Calculated properties

At the HSE06 ΔSCF on r²SCAN+rVV10 geometries level, a surface N atom (bonded to H and 2 Si; 0.3 Å below the adsorbate-free surface's top heavy atom) beside reacted Ta(NMe2)5 (split into C8H23N4Ta (on N and Si), H (on N) and C2H6N (on Si)) on clean β-Si3N4(0001) surface (coverage 0.67 × 10¹⁴ cm⁻²) (remark: its lab check passed, but had no case like this; the surface is metastable, as it has a lower form; other products may be lower) shows a N 1s binding energy (referenced to the vacuum level of the adsorbate-free surface, calibrated to one measured line) of 403.44 eV and an EB(N 1s) − EB(substrate N 1s) of 0.79 eV.
According to rev-vdW-DF2, H2O2 adsorbed on the clean Ni(111) surface (undissociated, 1.20 molecules/nm²) (remark: the same calculation in r2SCAN+rVV10 missed its lab check; at best metastable, as a reacted form is lower in r2SCAN+rVV10) has an adsorption energy (negative if bound) of -0.56 eV.
According to r2SCAN, interstitial He (He_i) diffusion in Ru2Al3 (I4/mmm) (He adjacent to 2 Al at the highest saddle for diffusion parallel to the (001) plane) has a lower local-mode energy ħω_⊥ of helium transverse to the path (frozen host) of 48 meV and a higher vibrational energy ħω of He perpendicular to the migration path (host atoms fixed) of 88 meV.
At the r²SCAN+rVV10 level, Pt(MeCp)Me3 adsorbed on Si(100)-(2×1), with one NH2 and one H on each dimer, and every NH2 on the same side of the row (undissociated, 0.85 molecules/nm²) shows a shortest adsorbate-surface C(ads)···H(surf) contact (non-bonded) of 2.60 angstrom and a largest change in Pt–C bond distance upon adsorption of 0.020 angstrom.
At the PBEsol level, the solute In on the (111) surface of Al (Fm-3m) (unreconstructed stepped (332) surface with 13.1 Å wide terraces separated by close-packed, {111}-microfaceted B steps, one In every 8.5 Å along the step direction) (remark: the same calculation in r2SCAN+rVV10 missed its lab check) shows an E_terrace − E_step (total energies at the most stable site of each kind, positive if the step is preferred) of 0.27 eV, a change in step formation energy per unit length when In moves from a terrace site to a step site of -31 meV/Å, a log10 enrichment factor of the preferred step site over the preferred terrace site from dilute-limit Boltzmann statistics at 25 °C of 4.5, a log10 enrichment factor of the preferred step site over the preferred terrace site from dilute-limit Boltzmann statistics at 200 °C of 2.9 and a log10 enrichment factor of the preferred step site over the preferred terrace site from dilute-limit Boltzmann statistics at 400 °C of 2.0.
At the PBE0-D3(BJ)//ωB97X-D3(BJ) level, the vapor-phase abstraction reaction of Ga(C2H5)3 with oxygen atoms producing Ga(C2H4)(C2H5)2 and OH (remark: the same calculation in ωB97M-V missed its lab check on activation energies; the saddle lies below the separated products) shows a H(TS) − H(separated reactants) at 298 K on the triplet (S = 1) surface of -118.0 kJ/mol.
According to r²SCAN ΔSCF on r²SCAN+rVV10 geometries, a Si atom (in Cl2Si; bonded to 2 Cl, and to C and Si of the surface) of reacted SiCl2 (turned into CH3Cl2Si (with CH3 from the slab, on Si)) on silylated SiO2 (α-cristobalite, (101) face) with 2.4 –OSi(CH₃)₃ and 2.4 residual OH per nm² (coverage 0.61 × 10¹⁴ cm⁻²) (remark: its lab check passed, but had no case like this; one of several forms of this termination; other products may be lower) has a Si 2p3/2 binding energy (referenced to the vacuum level of the adsorbate-free surface, calibrated to one measured line) of 106.44 eV, an EB(Si 2p3/2) − EB(substrate Si 2p3/2) of -1.40 eV, an initial-state contribution to the Si 2p3/2 core-level shift relative to the substrate peak of -0.60 eV and a core-hole screening contribution to the Si 2p3/2 BE shift relative to the substrate signal of -0.80 eV.
At the r2SCAN level, Ge interstitial in a-W64B20N16 (relaxation started from the biggest holes in the network, averaged over sites) (remark: a learned potential made the glass) shows a Bader charge of Ge at rest of -0.38 e, a V_Bader(Ge) at the energy minimum of 14.8 Å³, a m_Ge at the local minimum of 0 μ_B and a minimum interatomic distance to Ge at its resting site of 2.32 angstrom.
At the HSE06 level, interstitial O near the interface of amorphous HfO2 on amorphous InGaZn4O7 (1.6 Å into the amorphous HfO2 from interface 2, bonded to 1 O at charge +2, bonded to 1 Hf + 1 In + 2 Zn at charge -2) (remark: one site in one model; its depth differs with its charge; this method missed its lab check) shows a U_eff = E(q+1) + E(q−1) − 2E(q) at q = +1 of 1.00 eV.
According to r²SCAN on HSE06 geometries, the (W_Hf–V_O) defect complex in HfZrO4 (Pc) (polar orthorhombic phase, Hf and Zr in alternate (001) planes, charge 0, spin 1, on the O site with 2 Hf and 2 Zr at a mean 2.19 Å, about C1 symmetry, nucleus: Zr with 7 O at 2.04 to 2.29 Å, 3.46 Å from the atom with the most spin) (remark: hardly checked against measurements for such a metal; the isotropic part lacks core polarization; in a test radical the isotropic part was over 25% off the all-electron value) has a ⁹¹Zr dipolar hyperfine term T (A∥ = a_iso + 2T) of -0.28 MHz.
At the RPBE on r²SCAN+rVV10 geometries level, a shorted capacitor of wurtzite Al0.86Sc0.14N (0001) between N-ended NbN(111) electrodes (8 cation planes thick, ordered alloy with zigzag chains of the rarer cation, rock-salt NbN strained to fit the film, single domain) (remark: not checked against measurements; an electrode reconstructed; an interface reacted) shows an out-of-plane internal field E_int in the film (positive if parallel to the polarization) of -3.2 MV/cm.
At the r2SCAN level, the (P_Si–P_Si) defect complex in HfSiO4 (I4_1/amd) (net charge 0 e) (remark: such values missed their lab check) shows an initial-state O 1s core-level shift ΔEB with respect to the perfect crystal for the atom at 1.4 Å from the defect centre of 0.52 eV, an initial-state O 1s core-level shift ΔEB with respect to the perfect crystal for the atom at 1.6 Å from the defect centre of 0.64 eV, an initial-state O 1s core-level shift ΔEB with respect to the perfect crystal for the atom at 2.1 Å from the defect centre of -1.80 eV, an initial-state O 1s BE shift vs. pristine bulk (one atom at 2.4 Å from the defect center, lower-valued of 2 distinct environments there) of 0.90 eV, an initial-state O 1s core-level binding energy shift relative to the pristine crystal for an atom 2.4 Å from the defect center (higher value of 2 inequivalent site types at that distance) of 1.05 eV and an initial-state O 1s BE shift vs. pristine bulk (one atom at 2.7 Å from the defect center, lower-valued of 2 distinct environments there) of 0.47 eV.
According to r2SCAN, HfN (Fm-3m) (in tension along [111], other stresses relaxed) has a ΔV/V0 at 15% tensile strain of 7.4 % and a ΔV/V0 at 17.5% tensile strain of 9.1 %.
At the r²SCAN+rVV10//rev-vdW-DF2 level, the reaction H2* → 2 H* on Si-terminated NiSi2(111) precovered with 7.8 Cl per nm² (1.15 nm² cell) (remark: the same calculation in rev-vdW-DF2 missed its lab check on clean surfaces' barriers; a stray imaginary mode, so a lower structure may lie near; DFT didn't follow the whole path) shows an activation barrier relative to the adsorbed reactant of 1.09 eV, a reverse reaction barrier with respect to separately adsorbed products of 0.88 eV and a transition-state energy referenced to the vapor-phase reactant of 1.05 eV.
At the HSE06 on r²SCAN geometries level, an O atom (bonded to 3 Ga; 2.65 Å from the defect) at an O vacancy holding two H (charge 0; as two H on metals; the missing O was bonded to 3 Ga; nearest metals Ga at 1.6 Å, Ga at 2.0 Å, Ga at 2.1 Å, Ga at 3.0 Å and Ga at 3.6 Å) in Ga2O3 (amorphous) (remark: such values missed their lab check; a learned potential made the glass) shows a ¹⁷O C_Q of 6.21 MHz.
At the HISS level, W on Al's site in wurtzite AlN (P63mc) (net spin 0 μB at charge +3 and 1 μB at charge +2) (remark: such values missed their lab check) shows a vertical emission energy for radiative electron capture at charge state +3 of 3.79 eV, a vertical photoionization energy for electron emission from charge state +2 of 5.58 eV, a vertical PL energy, valence band hole captured by the defect at q = +2 of 1.03 eV and a vertical optical transition energy for hole ionization at q = +3 of 2.82 eV.